Calculated properties

Formula	Space group	Method	Result	observed
ZrFe2Cu	R3m, #160	r2SCAN	density 7.74 g/cm³; E_hull (compound itself excluded from the hull) 69 meV atom⁻¹; cohesive energy 4.83 eV/atom; electronic density of states at the Fermi level N(EF) 0.55 per eV per atom	-
MoAsO4	Pna21, #33	r²SCAN+U	density 4.96 g/cm³; E_hull (compound itself excluded from the hull) 48 meV atom⁻¹	-
zinc-blende MgSe	F-43m	r2SCAN	density 3.26 g/cm³; E_hull (compound itself excluded from the hull) 5 meV atom⁻¹; cohesive energy 3.59 eV/atom	MgSe (cubic): density = 4.2 g/cm³; MgSe (phase not stated): cohesive energy = 662 kJ/mol (heats of formation)
rock-salt hafnium mononitride	Fm-3m, #225	r2SCAN	density 13.80 g/cm³; E_hull (compound itself excluded from the hull) 39 meV atom⁻¹; cohesive energy 7.45 eV/atom; electronic density of states at the Fermi level N(EF) 0.30 per eV per atom	density = 13.84 g/cm³ (fcc, theoretical density), cohesive energy = 8.03 eV per atom (NaCl type)
MgAg4Bi2	C2/c, #15	r²SCAN+rVV10	density 9.30 g/cm³; E_hull (compound itself excluded from the hull) 34 meV atom⁻¹; cohesive energy 2.84 eV/atom; electronic density of states at the Fermi level N(EF) 0.26 per eV per atom	-
LaAlZrO5	C2, #5	r2SCAN	density 6.09 g/cm³; E_hull (compound itself excluded from the hull) 69 meV atom⁻¹; cohesive energy 7.02 eV/atom	-
WN2	Cm	r2SCAN	density 9.96 g/cm³; cohesive energy 6.06 eV/atom	WN2 (phase not stated): density = 7.7 g/cm³ (298 K)
MnCoAsF	P4mm	r²SCAN+rVV10	density 6.34 g/cm³; E_hull (compound itself excluded from the hull) 86 meV atom⁻¹; cohesive energy 4.29 eV/atom; electronic density of states at the Fermi level N(EF) 0.29 per eV per atom	-
NaTiHg	Pmm2, #25	r2SCAN	density 6.45 g/cm³; E_hull (compound itself excluded from the hull) 59 meV atom⁻¹; cohesive energy 2.21 eV/atom; electronic density of states at the Fermi level N(EF) 0.58 per eV per atom	-
Al2NbO5	Pnnm, #58	r2SCAN	density 4.34 g/cm³; E_hull (compound itself excluded from the hull) 147 meV atom⁻¹; cohesive energy 6.45 eV/atom	-
TaMoCrC	P4/nmm	r2SCAN	density 10.77 g/cm³; cohesive energy 6.13 eV/atom; electronic density of states at the Fermi level N(EF) 0.359 per eV per atom	-
K8Ti9Te18	Cm, #8	r²SCAN+rVV10	density 4.79 g/cm³; E_hull (compound itself excluded from the hull) 12 meV atom⁻¹; cohesive energy 3.78 eV/atom; electronic density of states at the Fermi level N(EF) 0.13 per eV per atom	-
ZrTiWO7	P21/c, #14	r²SCAN+rVV10	density 6.29 g/cm³; cohesive energy 6.97 eV/atom	-
HfTi2N4	R-3m	r2SCAN	density 6.63 g/cm³; E_hull (compound itself excluded from the hull) 50 meV atom⁻¹; cohesive energy 6.69 eV/atom	-
Ho3Mn9Co2B4	P6/mmm, #191	r2SCAN	density 7.95 g/cm³; E_hull (compound itself excluded from the hull) 111 meV atom⁻¹; electronic density of states at the Fermi level N(EF) 0.69 per eV per atom	-
Cu2Ge3O8	C2/m	r²SCAN+U	density 5.87 g/cm³; E_hull (compound itself excluded from the hull) 61 meV atom⁻¹	-